{"compound": "Pt10Au3Zn9", "space_group": "C2/m", "method": "r2SCAN", "formation enthalpy [eV/atom]": -0.48}
{"compound": "SrLaAlZrO6", "space_group": "R3", "method": "r2SCAN", "formation enthalpy [eV/atom]": -3.56}
{"compound": "NaMn6Ti8O24", "space_group": "Pmmm", "method": "HSE06", "formation enthalpy [eV/atom]": -2.68}
{"compound": "Sm2O2(CO3)", "space_group": "C2/c", "method": "r2SCAN", "formation enthalpy [eV/atom]": -3.05}
{"compound": "CaTa2O5(OH)2", "space_group": "Amm2", "method": "r2SCAN+rVV10", "formation enthalpy [eV/atom]": -2.69}
{"compound": "W3S11", "space_group": "P21/m", "method": "r2SCAN+rVV10", "formation enthalpy [eV/atom]": -0.31}
{"compound": "Ti3Sn2W2O16", "space_group": "Aea2", "method": "r2SCAN+rVV10", "formation enthalpy [eV/atom]": -2.60}
{"compound": "In3AlO6", "space_group": "R-3", "method": "r2SCAN", "formation enthalpy [eV/atom]": -2.19}
{"compound": "LiZnGaAs2", "space_group": "P-4m2", "method": "r2SCAN+rVV10", "formation enthalpy [eV/atom]": -0.47}
{"compound": "Pb2PdMoO6", "space_group": "P21/m", "method": "r2SCAN+rVV10", "formation enthalpy [eV/atom]": -1.47}
{"compound": "SrRuH8", "space_group": "I41/acd", "method": "r2SCAN", "formation enthalpy [eV/atom]": -0.29}
{"compound": "WRuPd", "space_group": "R-3m", "method": "PBEsol", "formation enthalpy [eV/atom]": -0.01}
{"compound": "KNbSiO5", "space_group": "P21/c", "method": "r2SCAN", "formation enthalpy [eV/atom]": -2.83}
{"compound": "In3Se4", "space_group": "P-3m1", "method": "r2SCAN+rVV10", "formation enthalpy [eV/atom]": -0.66}
{"compound": "Hf5Ti2Sn2N6", "space_group": "P-3m1", "method": "r2SCAN", "formation enthalpy [eV/atom]": -1.55}
{"compound": "Eu3FeO6", "space_group": "Cmc21", "method": "r2SCAN+U", "formation enthalpy [eV/atom]": -2.87}
{"compound": "LaNiO3", "space_group": "R-3c", "method": "r2SCAN", "formation enthalpy [eV/atom]": -2.49}
{"compound": "Ba12Zn12ZrTiS28", "space_group": "I4/m", "method": "HSEsol", "formation enthalpy [eV/atom]": -1.67}
{"compound": "Mg2ZnWN4", "space_group": "Pmn21", "method": "r2SCAN+rVV10", "formation enthalpy [eV/atom]": -0.88}
{"compound": "BaVO3", "space_group": "P1", "method": "r2SCAN+U", "formation enthalpy [eV/atom]": -2.89}
{"compound": "Ga3Al5O12", "space_group": "R3c", "method": "r2SCAN", "formation enthalpy [eV/atom]": -2.83}
{"compound": "Ba3GeO", "space_group": "R-3", "method": "r2SCAN", "formation enthalpy [eV/atom]": -1.29}
{"compound": "Li16La7Co8InH64", "space_group": "P-3m1", "method": "r2SCAN", "formation enthalpy [eV/atom]": -0.42}
{"compound": "Zr4MoRuC2N2", "space_group": "Pmma", "method": "r2SCAN", "formation enthalpy [eV/atom]": -1.21}
{"compound": "Ba35GdInGe15O4", "space_group": "Pm", "method": "r2SCAN", "formation enthalpy [eV/atom]": -0.91}
{"compound": "WB2S4", "space_group": "P3m1", "method": "r2SCAN+rVV10", "formation enthalpy [eV/atom]": -0.66}
{"compound": "Y2Pd6B", "space_group": "P4/mmm", "method": "r2SCAN", "formation enthalpy [eV/atom]": -0.80}
{"compound": "Ta2S", "space_group": "P2/c", "method": "r2SCAN", "formation enthalpy [eV/atom]": -0.69}
{"compound": "LiInO2", "space_group": "R-3m", "method": "HSE06", "formation enthalpy [eV/atom]": -1.75}
{"compound": "TaRuAs", "space_group": "F-43m", "method": "r2SCAN", "formation enthalpy [eV/atom]": -0.53}
{"compound": "Cs2NaGe3As", "space_group": "P213", "method": "r2SCAN", "formation enthalpy [eV/atom]": -0.35}
{"compound": "LiMgHf2B5", "space_group": "R3m", "method": "r2SCAN", "formation enthalpy [eV/atom]": -0.75}